Simulation summary

r2SCAN meta-GGA gives Co1 Mn1 Ru1 Sb1 (#216) a number of 3d electrons per manganese atom in filled states of 5.7, an occupied Mn 3d band center relative to the Fermi level of -2.70 eV, a number of 3d electrons per cobalt atom in filled states of 8.0, an occupied Co 3d band center relative to the Fermi level of -2.10 eV, a number of 4d electrons per ruthenium atom in filled states of 7.7 and an occupied Ru 4d band center relative to the Fermi level of -2.66 eV.
r2SCAN meta-GGA predicts that Ba1 Cu1 La1 Si3 (#69) has a colour parameter L* of 71, an a* value of 2, a CIELAB yellow-blue coordinate b* of -1 and a C* value in CIELAB color space of 3.
r2SCAN meta-GGA predicts that Cs2Pd(N3)4 (cesium tetraazidopalladate(II)) (#14) has a cell volume per atom of 18.6 Å^3/atom.
r2SCAN+rVV10 predicts that Ga1 Se2 Sn1 (#140) has an electric field gradient Vzz at Ga of -1.58 ×10²¹ V/m², a quadrupole asymmetry parameter for gallium of 0.00, an absolute value of the nuclear quadrupole coupling constant of gallium of 6.52 MHz, a highest NQR transition frequency for Ga of 3.26 MHz, an electric field gradient Vzz at Sn of -33.9 ×10²¹ V/m² and a quadrupole asymmetry parameter for tin of 0.00.
r2SCAN+U predicts that Lu1 Ni2 O4 (#227) has an avg. Bader vol. (Lu) of 13.9 Å³, an avg. Bader vol. (Ni) of 8.3 Å³ and an avg. Bader vol. (O) of 12.2 Å³.
r2SCAN+rVV10 predicts that H3 Rb1 Se1 (#26) has an energy above the hull (EAH) of 42 meV/atom, an atomization energy per atom of 2.57 eV/atom and a crystal density of 2.57 g/cm³.
r2SCAN+U gives F8 Gd1 Li1 U1 (#82) an energy separation between the spin-up and spin-down valence band maxima of 2.97 eV and an absolute difference between majority- and minority-spin CBM energies of 1.08 eV.
r2SCAN shifted to the HSE06 gap gives Ba2MnSe2F2 (P-4m2) an ordinary index no at 589 nm (E ⊥ c) of 2.23 and a refractive index n in the crystallographic c direction at λ = 589 nm of 2.11.